According to r²SCAN, an O atom (bonded to 3 In and 1 Ga; 3.01 Å from the defect) at interstitial H (charge +1; as a hydroxyl; nearest metals Ga at 2.4 Å, In at 2.6 Å, In at 2.6 Å, In at 2.9 Å and In at 3.2 Å) in amorphous In-Ga mixed oxide with a molar In-to-Ga ratio of 1:1 (remark: such values missed their lab check; a learned potential made the glass) has a C_Q(¹⁷O) of -2.70 MHz and a η_Q of 0.67.

According to PBE0-D3(BJ), the gas-phase reaction SiH3(OSiH3) → SiH3 + OSiH3 (remark: not checked against measurements) has a BDE_298 of 505.8 kJ mol⁻¹ and a ΔS of reaction at T = 298 K and p = 1 bar of 153 J/(mol K).

According to scalar-relativistic r2SCAN, an isolated pair of neutral Li and Hf atoms (lowest electronic state found, relative to the separate atoms) (remark: not checked against measurements) has a pair potential V(r) at r = 0.4 Å of 679.4 eV, a pair potential V(r) at r = 0.45 Å of 487.6 eV, a pair potential V(r) at r = 0.5 Å of 356.4 eV and a pair potential V(r) at r = 0.6 Å of 201.3 eV.

According to HSE06 ΔSCF on r2SCAN geometries, a hydroxyl's O at interstitial H (charge -1; with two electrons trapped on metals) in amorphous InGaZnO4 (cooled at 3 K/ps) (remark: a learned potential made the glass; without the cell's charged background, about 0.2 eV higher per unit of positive charge; some sites may ionize in a larger cell; some sites aren't minima in HSE06; most sites include a lasting rearrangement of the glass; most sites are probably less stable than at charge +1) has an O 1s BE shift vs. the defect-free film's O mean (average of 28 sites) of 1.02 eV, a ΔBE(O 1s) relative to the O mean in the defect-free film (min of 28 sites) of -0.07 eV, an O 1s chemical shift with respect to the average O 1s binding energy in the defect-free film, highest of 28 sites of 2.19 eV, an average O 1s binding energy of the 3 sites bonded to 1 Ga and 1 Zn minus the average for O in the defect-free film of 1.18 eV, an average O 1s binding energy of the 3 sites bonded to 2 In and 1 Zn minus the average for O in the defect-free film of 1.35 eV and an average O 1s binding energy of the 4 sites bonded to 1 In and 1 Ga minus the average for O in the defect-free film of 0.89 eV.

At the r²SCAN level, GaPd2Ca2 in C2/c, no. 15 (relaxed using the r2SCAN functional, b the shortest axis and a the longest) shows a ⟨v_F⟩ of 5.97 ×10⁵ m/s.

According to ωB97M-V//ωB97X-D3(BJ), gas-phase negative ion formation via e⁻ + CFBr → CF + Br⁻ (remark: not checked against measurements) has a 0 K thermochemical threshold energy of -0.58 eV.

According to B3LYP-D4/C-PCM, the intermediate in the aqueous cleavage of the Si-N bond of Si(OSi(OH)3)(OH)2-NHSiH3 (a cluster model of nitride with silica on it) by water (helped by H3PO4) (3 further explicit waters, etchant at 1 mol/L, associative path; at this point: adduct) has a Si–N distance to the leaving group of 1.967 Å.

At the scalar-relativistic CCSD(T) level, an isolated pair of neutral In and La atoms (lowest electronic state found, relative to the separate atoms) (remark: not checked against measurements) shows a pair potential V(r) at r = 2.8 Å of -1.099 eV.